* HfSSe (space group C2/m), sheet, 2 layers: HSE06@PBE IP 6.24 eV
* β-Li₃Sb, (1 1 0) surface plane, 4.6 Å film: GGA-PBEsol IP 3.47 eV; vs lab value: Li3Sb (α, Na3As type, P63/mmc): ionisation energy = 3.9 eV (photoemissive threshold)
* Ca2SnO4 (space group Pbam), (100) surface, 8.6 Å film: LDA IP 5.77 eV
* zinc-blende GaN (space group F-43m), (110) surface, 11.3 Å film: GGA-PBE IP 5.73 eV; vs lab value: GaN (P63mc): ionisation energy = 7.5 eV (p-type; sum of electron affinity and band gap)
* CaGaGeH (space group P3m1), (11-20) surface, 6.2 Å film: optB86b-vdW IP 4.22 eV
* ZrNCl (space group R3̄m, No. 166), freestanding sheet, 2 layers: LDA IP 6.84 eV
* Ge₂SSe, Al_Ge center (next to 2 S and 1 Se) in a sheet, 25% Al: LAK (remark: doubtful) IP 3.61 eV
* wurtzite ZnTe, (112̄0) surface plane, 8.7 Å film: HSE IP 5.91 eV; vs lab value: ZnTe (F-43m): ionisation energy = 5.79 eV